Crystal & Symmetry & Case & Theory & Remark & Result \\
\hline
KNa$_2$VO$_4$ & - & thin film exposing the (100) face, about 14 Å thick (on the ordered crystal's own axes) & HSE12 & - & E$_{vac}$ − E$_{CBM}$ 2.04 eV \\
tetragonal Na$_2$MnSnSe$_4$ & I-4 & - & LDA & - & largest atomic spin magnetic moment 4.284 μB \\
MgZnSiO4 & P2/m & - & PBEsol & doubtful & hole conductivity effective mass (directional harmonic mean) 2.536 mₑ \\
tetragonal Pb$_3$Sn$_2$SeTe$_4$ & I4/mmm & (100) surface, 6.7 Å film & PBEsol & - & vacuum work function 4.24 eV \\
tetragonal Ir$_4$CoAl$_5$ & P4/mmm & - & r2SCAN & - & V/N 13.0 Å³ per atom \\
tetragonal MgZr$_3$Ti$_2$ & P4/mmm & Mn atom occupying a Mg lattice site (Mn$_{Mg}$), 1 in 4 & r2SCAN & - & mean density of states in a window of roughly ±0.4 eV centred on E$_F$ 1.129 states/eV per atom; DOS spin polarization near E$_F$ -1.39 %; net spin magnetic moment per cell 4.239 μB; largest atomic spin magnetic moment 4.364 μB \\
hexagonal CoNi & P-6m2 & (11-20) surface, 7.4 Å film & BEEF-vdW & - & surface formation energy 2.44 J/m² \\
monoclinic FeCo$_3$Ni$_2$ & C2/m & (110) surface, 9.6 Å film & r2SCAN & - & vacuum work function 4.49 eV \\